First-principles data

| Compound | Symmetry | System | Method | Remark | Result |
|---|---|---|---|---|---|
| Cs4Zn3CdAs4 | I-42m, no. 121 | - | DFT (PBEsol) | - | transverse speed of sound in a polycrystal 1.609 km/s; elastic Debye temperature 173.5 K |
| Mg$_6$LaIn$_2$ | P4/mmm | - | r2SCAN meta-GGA | - | density of states within about 0.4 eV of the Fermi level 0.366 states/eV per atom |
| Y$_5$SiSe$_5$(100) slab | C2/m | 12.1-Å-thick slab | DFT-LDA | doubtful: it includes the strain energy of another functional's geometry | surface energy 1.44 J/m2 |
| Mn$_7$Fe | Fm-3m | Co atom occupying a Mn lattice site (next to 12 Mn), 1 of 28 replaced | DFT (PBEsol) | - | density of states within about 0.4 eV of the Fermi level 1.425 states/eV per atom; spin polarisation near the Fermi level -4.98 %; largest spin moment on one atom 1.197 μB |
| LiAgAl$_2$S$_4$ | I-4 | Sb atom occupying a S lattice site, 1 of 16 replaced | r²SCAN+D3(BJ)-ATM | - | net spin moment of the cell 1 μB; largest spin moment on one atom 0.291 μB |
| Zr$_4$CuC$_2$ | Cmcm | neutral Cu antisite on the Zr site (next to 3 C), 28-atom cell, chemical potentials of the pure elements | MS1 | doubtful: it includes the strain energy of another functional's geometry | formation energy 2.88 eV |
| TaAuAg | P4/nmm | - | r²SCAN+SOC | - | density of states within about 0.2 eV of the Fermi level 0.349 states/eV per atom |
| ordered GaP$_{0.2}$Sb$_{0.8}$ | Imm2 | - | DFT (PBEsol) | - | elastic Debye temperature 276.9 K |
| ordered ScAs$_{0.375}$P$_{0.125}$Sb$_{0.5}$ | I4/mmm | - | HSE06 hybrid DFT | - | density of states within about 0.4 eV of the Fermi level 0.104 states/eV per atom; energy of mixing from Sc2AsSb and Sc2PSb in the P4/mmm structure -0.386 meV/atom |
| In$_2$AgAuAs$_4$ | P-1 | - | MS-B86bl | - | volume 22.2 Å³/atom |
| CaSc$_2$Zn$_9$(100) slab | C2/m | 12.8-Å-thick slab | BLYP | - | density of states within about 0.2 eV of the Fermi level 0.629 states/eV per atom |
| TiTaIr$_2$Co$_4$ | Pmm2 | - | DFT (PBEsol) | - | density of states within about 0.4 eV of the Fermi level 1.017 states/eV per atom |